Calculated properties

We ran r²SCAN with HSE06 band edges on a Pd-for-Sn substitution (Pd_Sn) in Zn2SnO4 (dizinc stannate) (space group P4122) (remark: such peaks were too low in GaN) and found that its free-to-bound emission peak (radiative electron capture, initial q = +1) is 2.09 eV. We ran r²SCAN+rVV10 on the reaction Se-Se + HCl → Se-Cl + H-Se of one molecule with one Se-Se bond in amorphous GeSe2 (at one 2.44 Å bond picked as typical, with the attacked Se bonded to 1 Ge and 1 Se, and the leaving Se to 1 Ge and 1 Se at an angle of 93° to the bond) (remark: this method missed its lab check on reaction energies; a learned potential made the glass) and found that its ΔE_rxn (vs. free molecule + empty glass, negative = favourable) is 0.65 eV. When the etch step *GaCl + HCl(g) → *GaCl-Cl + H (on 1 As), where Cl is shared with Ga (HCl splitting its H-Cl bond; once the site has reacted with 1 HCl) on adsorbate-free GaAs(110) (simulation cell of 1.35 nm²) is calculated with r²SCAN+rVV10 (remark: the molecule first splits at other atoms; the saddle covers only a later part of the step; charges from the smooth valence density), the q_Bader(reacting Ga) at the TS is 1.10 e, the q_Bader(reacting As) at the TS is -0.23 e, the q_Bader(reacting Cl) at the TS is -0.65 e and the q_Bader(reacting H) at the TS is -0.18 e. We ran optB86b-vdW on r²SCAN geometries on Ir diffusion via vacancies in ZrC (zirconium monocarbide) (space group Fm-3m) (substitutional on the Zr site, paired with V_Zr) (remark: not checked against measurements) and found that its vacancy–solute binding energy, positive for attraction is 2.26 eV. We ran RPBE//r²SCAN+rVV10 on the etch step (*O)SiF3 + HCl(g) → *OH + SiClF3(g) (HCl breaking the last Si-O back bond; once the site has reacted with 2 HF) on amorphous SiO2 with an areal fluorine density of 4.1 atoms/nm² (four-coordinate Si site, Si-F = 1.56/1.57/1.57 Å and Si-O = 1.60 Å in the initial state, 1.60 Å bond dissociates, 1.45 nm² periodic cell) (remark: r2SCAN+rVV10 missed its lab check on barriers; one patch of a glass that a learned potential made; one site of one small amorphous model; the surface is metastable, as it has a lower form) and found that its activation energy from the adsorbed state is 1.76 eV, its transition-state energy relative to the separated reactants is 1.95 eV, its backward activation energy E_a,b (adsorbed products as reference) is 1.70 eV and its ΔE_overall (maximum of later-state minus earlier-state energy, incl. desorption) is 1.95 eV. When a Hf-for-Si substitution (Hf_Si) in CoSi2 (cobalt disilicide) (space group Fm-3m) (chemical-potential range limited by precipitation of the pure elements or by vacancies forming spontaneously, without other compounds as competing phases) is calculated with RPBE on r²SCAN geometries (remark: not checked against measurements), the Hf impurity formation energy in the Co-rich limit, referenced to bulk Hf is -0.06 eV and the Hf impurity formation energy in the Si-rich limit, referenced to bulk Hf is 0.56 eV. When the intermediate in the aqueous cleavage of the Sc-O bond of ScCl2(H2O)-OSc(OH)2(H2O) (a cluster model of Sc2O3) by HCl (3 further explicit waters, etchant at 1 mol/L, its parts already together, a path on which the metal first binds the new group; at this point: with the bond whole and a new group other than water on the metal) is calculated with B3LYP-D4/C-PCM, the internuclear distance of the scissile Sc–O bond to the leaving group is 2.095 Å. We ran r²SCAN with HSE06 band edges on a K-for-Si substitution (K_Si) in Si2CN4 (silicon carbodiimide nitride) (space group Aea2) (μ_i = μ_i(pure element) for every species) (remark: not converged with the cell's size; an unsure finite-size correction; not checked against measurements) and found that its formation energy ΔE_f with the Fermi level at the center of the bandgap is 6.16 eV and its ground-state defect charge for E_F − E_V = E_g/2 is -3 e. When a struck S lattice atom in WS2 (tungsten disulphide) (2H polytype, bonded to 3 W, 150-atom supercell at 0 K, r2SCAN+rVV10 lattice, recoil along [0.7 0.3 -1 0.48], 31° off a bond direction, passing 0.8 Å from the S atom 4.4 Å ahead, single trajectory at 56.3 eV recoil) is calculated with PBEsol on r²SCAN geometries (remark: not checked against measurements), the stored defect energy after relaxation is 6.06 eV. When a Ga vacancy near the SiO2/GaN interface, polar faces (d = 3.9 Å from interface 2 into GaN, (000-1) N-face of GaN abutting SiO2, NN: 4 N) is calculated with HSE (remark: one site in one model; not converged with the cell's size; an unsure charge correction; this method missed its lab check; includes rebonding), the Franck–Condon (vertical) charge transition level, -2 → -3, above the GaN valence band edge is 2.95 eV, the energy gained by relaxing the defect in charge state -3 from the geometry of charge state -2 is 0.88 eV, the Franck–Condon (vertical) charge transition level, -3 → -2, above the GaN valence band edge is 1.56 eV, the energy gained by relaxing the defect in charge state -2 from the geometry of charge state -3 is 0.51 eV and the configuration coordinate displacement ΔQ for the -2/-3 transition is 8.4 amu^½ Å. We ran r²SCAN on a freestanding 0.87 nm (111) film of TiSi2 (titanium disilicide) (space group Fddd) (cell setting a shortest and c longest, 14 layers thick, Si termination top and bottom with the cut 0.28 Å above the next Si layer, ordered adsorbed F at 4.4 nm⁻² on the top side only, 300 K, current flowing along [1-10], decomposed by projecting onto atomic spheres) and found that its layer-resolved ballistic conductance fraction (layer 12 from the top, Si plane) is 3.8 %, its layer-resolved ballistic conductance fraction (layer 13 from the top, Si plane) is 4.2 % and its layer-resolved ballistic conductance fraction (layer 14 from the top, Si plane) is 3.5 %. When the exchange reaction IrH3F3(g) + SiH4(g) → IrH4F2(g) + SiH3F(g) is calculated with ωB97X-D3(BJ), the r(Si–F) for the bond formed in the second product is 1.61 Å, the second-product Mayer bond order for the newly created Si–F bond is 1.06 and the q_Hirshfeld(Si) in product 2 is 0.43 e.